half-Heusler ZrNiGe [F-43m] by DFT-PBE → mean electron mass 0.67 electron masses
TiWO5 [Pmc21] by DFT (r2SCAN) → mean electron mass 1.00 electron masses
Al2AsSb [P3m1] by DFT (LDA) (remark: doubtful: the gap is so narrow that the bands may be inverted) → mean electron mass 0.09 electron masses
C3 Si2 Sn1 [P3m1] by r²SCAN+D3(BJ) → mean electron mass 0.31 electron masses
Mo1 Se2 Te2 W1 [P-6m2], +2.25% uniaxial deformation along [1-100] by rVV10 → mean electron mass 0.50 electron masses
YLuO3 [P3m1], -3% biaxial strain in the (0001) plane by LAK → mean electron mass 0.60 electron masses
Ba3 N2 O12 Si6 [P-3], +1% uniaxial deformation along [1-100] by DFT-PBEsol → mean electron mass 0.47 electron masses
Ge1 Hf2 O6 Sn1, sheet by DFT (r2SCAN) → mean electron mass 1.23 electron masses
Cl6 Cs1 K1 Te1 [F-43m] by r²SCAN+D3(BJ) → mean electron mass 0.67 electron masses
indium orthophosphate (InPO4) [Pnma] by rSCAN → mean electron mass 0.41 electron masses
Al1 As2 In2 P1 [Imm2], +3% shear, axes [010] and [001] by optB86b-vdW → mean electron mass 0.05 electron masses
Hf1 O4 Zr1 [P4/mmm] by DFT-PBE → mean electron mass 0.89 electron masses
Ga1 In3 Se2 Te2, sheet by PBE+D3 → mean electron mass 0.19 electron masses
potassium iodide (KI) [Fm-3m], P = 1.5 GPa by DFT (r2SCAN) → mean electron mass 0.33 electron masses [measured: KI (Fm-3m) at ambient pressure: electron mass = 0.536 m_e (polaron mass, low temperature, cyclotron resonance)]
Bi2 Li2 S1 Se3 [Imm2] by DFT-PBE → mean electron mass 0.10 electron masses
molybdenum(IV) selenide (MoSe2), sheet, at the lattice parameters of MoS2 by PBE+SOC → mean electron mass 0.53 electron masses
Al2 Ca1 O6 Zr1 [P4/mmm] by DFT-PBEsol → mean electron mass 0.59 electron masses
Ga2PAs [P-4m2], -0.5% biaxial strain in the (100) plane by PW91 → mean electron mass 0.05 electron masses
Ag1 Br3 K2 [P-3m1] by DFT-PBEsol → mean electron mass 0.34 electron masses
Ge2 O8 Si1 Sn1 [Imm2], P = 8 GPa by DFT (r2SCAN) → mean electron mass 0.30 electron masses
Cs2 F2 Ga1 H4 Li1 [C2/m], -2% uniaxial deformation along [001] by GLLB-SC → mean electron mass 0.70 electron masses
Ce2HfO6 [P-3m1] by DFT-PBEsol (remark: doubtful) → mean electron mass 4.85 electron masses
aluminium orthophosphate (AlPO4) [P63mc], (0001) plane strained biaxially by -2.4% by DFT-PBE → mean electron mass 0.61 electron masses
CdZnS2 [P3m1], +4.5% biaxial strain in the (11-20) plane, other dimensions held by DFT (LDA) → mean electron mass 0.12 electron masses